When tetragonal Ti-Pt-Zn compound TiPt2Zn (I4/mmm) is calculated with DFT-r2SCAN, the imaginary dielectric function ε_2 (interband only) at 3 eV is 20 and the imaginary dielectric function ε_2 (interband only) at 5 eV is 9.8.

When hexagonal lanthanum nickel boride (LaNi2B) (P6222) is calculated with DFT-r2SCAN, the imaginary dielectric function ε_2 (interband only) at 3 eV is 13 and the imaginary dielectric function ε_2 (interband only) at 5 eV is 7.0.